{"formula": "Sc4InN5", "sg": "I4/m", "xc": "r2SCAN meta-GGA", "direction-averaged hole mass mh (harmonic mean) [mₑ]": 0.452}
{"formula": "Ag2NiGeSe4", "sg": "I-4", "case": "ferromagnetic (001) sheets with alternating magnetization", "xc": "r2SCAN meta-GGA", "average DOS within approximately ±0.4 eV of the Fermi level [states/eV per atom]": 0.468, "largest local spin magnetic moment μ_spin [Bohr magnetons]": 0.958}